DFT results

formula; case; functional; remark; formation energy with Fermi level in mid gap [eV]; most stable charge with Fermi level in mid gap [e]; formation energy with Fermi level at valence band top (charge +1) [eV]; formation energy with Fermi level at valence band top (charge 0) [eV]; formation energy with Fermi level at valence band top (charge -1) [eV]; formation energy with Fermi level at valence band top (charge -2) [eV]
GaP; Cr_Ga defect, with the pure elements as reservoirs; HSE06 hybrid DFT; "a hybrid suits this metal reservoir poorly; not checked against measurements"; 1.30; -1; 1.22; 1.43; 2.43; 4.45